| Formula | System | Theory | Remark | Jump barrier into an adjacent ruthenium vacancy [eV] |
|---|---|---|---|---|
| Y-for-Ru substitution in amorphous Ru50Ta50 | mean over sites | RPBE on r²SCAN geometries | not checked against measurements; a learned potential made the glass; some hops end in hardly any well; only 2 sites gave a value; sites were chosen for an easy hop of the host's atom | 0.04 |
| Ti on Ru's site in amorphous Ru37Ta37N26 | mean over sites | PBEsol on r²SCAN geometries | not checked against measurements; a learned potential made the glass; only 1 site gave a value; sites were chosen for an easy hop of the host's atom | 0.63 |
| W on Ru's site in amorphous Ru72B28 | mean over sites | PBEsol on r²SCAN geometries | not checked against measurements; a learned potential made the glass; other atoms move most in some hops; sites were chosen for an easy hop of the host's atom | 0.65 |